When monoclinic Sb5Se5S2 in C2/m, No. 12 is calculated with r2SCAN+rVV10, the ωp is 2.84 eV, the Fermi-surface rms average of vF is 6.63 ×10⁵ m/s, the λ × ρ0 is 43.6 ×10⁻¹⁶ Ω m², the lowest Drude plasma frequency is 0.52 eV, the largest principal plasma frequency is 4.19 eV and the resistivity × MFP along the best axis is 21.2 ×10⁻¹⁶ Ω m². When Tl2SrZrSe4 in P2/m is calculated with r2SCAN+rVV10, the electron density-of-states effective mass is 2.6 mₑ, the effective conduction band density of states (300 K) is 1e+20 cm⁻³, the splitting between the lowest and second-lowest conduction bands is 0.77 eV, the valence-band hole effective mass is 0.26 mₑ, the hole DOS mass mdh is 0.29 mₑ and the valence band effective density of states Nv at room temperature is 3.9e+18 cm⁻³. We ran r2SCAN meta-GGA on YAgIn in P63/mmc and found that its bare intraband plasma frequency ħω_p is 5.08 eV, its smallest principal Drude plasma energy ħω_p is 4.25 eV, its lowest plasmon energy ħω_pl is 11.42 eV, its plasmonic quality factor −ε1/ε2 at 633 nm is 0.51, its solar absorptance of an opaque sample is 44 % and its visible transmittance T_vis at a film thickness of 10 nm is 45 %. We ran r2SCAN+U+rVV10 on trigonal CsCu2NiCl8 in P-3, No. 147 and found that its net spin moment is 0.1 μB/atom. We ran r2SCAN meta-GGA on tetragonal Y5CSe4 in I4/mmm, No. 139 and found that its density of electronic states at εF is 0.34 per eV per atom. When triclinic Sr6Sb2O11 in P1, No. 1 is calculated with r2SCAN meta-GGA, the distance to the convex hull is 0.0 meV atom⁻¹, the E_coh per atom is 5.13 eV atom⁻¹, the crystallographic density Dx is 5.34 g/cm3 and the formation enthalpy with spin-orbit coupling is -2.651 eV atom⁻¹. We ran r2SCAN+U+rVV10 on monoclinic Ag3MoCl7 in Cm, No. 8 and found that its electron effective mass along b is 0.73 mₑ, its electron effective mass at 8° from the normal to the bc plane is 3.4 mₑ and its electron effective mass in a direction tilted 8 degrees from the c axis is 5.2 mₑ. We ran r2SCAN meta-GGA on trigonal KAgIrF6 in P312, No. 149 and found that its volume is 18 Å3/atom.